{"formula": "Si: the Si(001) surface with 3 N and 2 O added, structure 9ae45a", "xc": "PBEsol", "energy from the start [eV]": -4.30}